First-principles data

crystal & symmetry & case & functional & remark & result \\
\hline
orthorhombic Al$_{5}$Ta$_{3}$ & Pmmm & (010) biaxial strain, ε$_{∥}$ = +2.4%, ε$_{⊥}$ = 0 & DFT-r2SCAN & - & mean NN distance 2.810 Å; shortest Al–neighbor distance in the first coordination shell 2.783 Å; first-shell Al bond distance (max.) 3.034 Å \\
trigonal ZnSnSeTe & P3m1 & - & PET-MAD-S 1.6 (machine-learned potential) & - & ΔH$_{f}$ -0.4 eV per atom \\
hexagonal AuLaGe & P6$_{3}$mc & - & DFT-PBEsol & doubtful: it includes the strain energy of another functional's geometry & ΔH$_{f}$ -0.9 eV per atom \\
TaW3Si3Ge & Pmm2 & -2.4% biaxial strain in the (100) plane & DFT (LDA) & - & density of states within about 0.2 eV of the Fermi energy 0.559 states/eV per atom \\
tetragonal InAl$_{3}$N$_{4}$ & I4/mmm & uniaxial strain ε = +2.4% along [001] & DFT-PBEsol & - & energy relative to the unstrained structure 4.926 meV atom⁻¹; uniaxial stress σ (positive in tension) 6.782 GPa \\
orthorhombic GaInCdO$_{4}$ & Imma & -1.5% (100) biaxial strain & DFT (LDA) & - & electron effective mass m* 0.15 m_e \\
cubic ZnMg$_{3}$O$_{4}$ & Pm-3m & - & MACE-MPA-0 (machine-learned potential) & - & total-energy difference E − E_Cmmm -2.23 meV atom⁻¹ \\
monoclinic ZnCd$_{3}$S$_{4}$ & Cm & uniaxial strain ε = -1.2% along [100] & DFT-r2SCAN & - & electron effective mass m* 0.17 m_e \\